Computed values

Crystal, Symmetry, Method, "Theoretical bandgap difference (lowest direct − fundamental, DD-RSH-CAM) [eV]"
ordered Ga0.25Al0.75P, P-43m, DD-RSH-CAM with spin-orbit coupling, 0.00